First-principles data

Formula	System	Theory	Remark	Adiabatic ionisation potential (AIP) for forming the cation as weakly bound fragments [eV]	VDE of the anion [eV]
gaseous CF3SF5	name: trifluoromethylsulfur pentafluoride	ωB97M-V//ωB97X-D3(BJ)	not checked against measurements	10.28	3.94